## 2H-MoS$_2$ (space group P63/mmc) with F replacing 1% of the S atoms (3.7×10²⁰ cm⁻³), bulk vdW solid, neutral dopant array, undoped-host lattice parameters from r2SCAN+rVV10, site point group m, SOC off
LAK on r2SCAN+rVV10 geometries results
remark: not checked against measurements; another form is close in energy, and other methods may prefer it
undoped-host energy of the K conduction-band valley measured from the conduction band minimum: 0.039 eV
change on doping in the energy of the conduction valley at K relative to the band edge: -0.013 eV